Computed values

Within LDA, C5H9F4Hg2NO2 (P1, triclinic) is found to have a conduction-band effective mass of 1.38 m₀.

CaYPTe (R3m) was studied in r2SCAN, where its conduction-band effective mass equals 0.33 m₀.

C2H6Hg2O6S2 (C2/c, monoclinic) (P = 1.5 GPa) was studied in rVV10, where its conduction-band effective mass equals 0.62 m₀.

Within PBEsol, AgC2Na (P42/mmc, tetragonal) is found to have a conduction-band effective mass of 0.27 m₀.

Within WC, BrClFH3Pb (Pnma, orthorhombic) (P = 1 GPa) is found to have a conduction-band effective mass of 1.27 m₀.

Within LDA, CsF6Os (R-3m, rhombohedral) is found to have a conduction-band effective mass of 3.37 m₀.

Within PBEsol, Br3Cl4Cs4ISr2 (Amm2, orthorhombic) is found to have a conduction-band effective mass of 0.37 m₀.

LuAgS2 (I41md) was studied in mBEEF, where its conduction-band effective mass equals 0.30 m₀.

Pb3S2Te2Zn (P3m1, trigonal) was studied in LDA, where its conduction-band effective mass equals 0.42 m₀.

AgCdCuS4Si (I-4, tetragonal) was studied in HSE06, where its conduction-band effective mass equals 0.22 m₀.

CdLi2Se2SiTe2 (Fmm2, orthorhombic) was studied in WC (remark: doubtful), where its conduction-band effective mass equals 0.24 m₀.

Within optB88-vdW, C6H18AlCl3N2 (Pnma, orthorhombic) (uniaxially strained by +2% along [100], zero transverse strain) (remark: doubtful: the result may have an error that comes from the set-up or the analysis) is found to have a conduction-band effective mass of 1.36 m₀.